Computed values

At the r2SCAN-D4//ωB97X-D3(BJ) level, the gas-phase dissociative ionization e⁻ + thd → (CH3)3CC(O)CHCO + tBu⁺ + 2 e⁻ (parent molecule: the neutral radical of the 2,2,6,6-tetramethyl-3,5-heptanedionato ligand) (remark: not checked against measurements) shows a 0 K thermochemical threshold energy of 7.48 eV. According to r2SCAN ΔSCF on r2SCAN+rVV10 geometries, a Cl atom (bonded to Si of the surface) of reacted SiCl4 (split into Cl3Si (on O) and Cl (on Si)) on dried amorphous SiO2, with strained, exposed Si and 1.4 free OH per nm² (coverage 0.69 per nm²) (remark: not checked against measurements; one small patch, and a learned potential made the glass; the surface is metastable, as it has a lower form; other products may be lower) has a ΔBE(Cl 2p3/2) vs. Cl bonded to Si in SiCl4(g) of -0.74 eV, an initial-state term of ΔEB(Cl 2p3/2) relative to Cl attached to Si in SiCl4 gas of -0.14 eV and a final-state term of ΔBE(Cl 2p3/2) vs. gas-phase SiCl4 (reference Cl bonded to Si) of -0.60 eV. According to rev-vdW-DF2//r2SCAN+rVV10, the etch step *HfBr2 + HBr(g) → *HfBr2-Br + H (on 1 O) (HBr splitting its H-Br bond; once the site has reacted with 2 HBr) on HfO2(001) (monoclinic phase, bare surface) (1.06 nm² cell) (remark: not checked against measurements; other bonds change too; the product isn't quite the equation's; the surface is metastable, as it has a lower form) has a reverse barrier of 0.98 eV. According to RPBE//rev-vdW-DF2, the elementary step *SiI2N(C(CH3)(NCH3))(CH3) → *SiIN(C(CH3)(NCH3))(CH3) + *I over NiSi2(111) (Si-terminated) (remark: no saddle was found on the path) has a proposed-path barrier height above the adsorbed initial state of 0.00 eV.